* Al vacancy near the interface of a Si3N4 layer on the polar faces of Al0.25Ga0.75N, at 5.8 Å into Al0.25Ga0.75N off interface 1, the Al0.25Ga0.75N (0001) metal-polar face bordering Si3N4, with bonds to 4 N: HSE06 hybrid DFT (remark: one site in one model; this method missed its lab check) a_iso (14N, atom with the most spin, q = -2) 33.9 MHz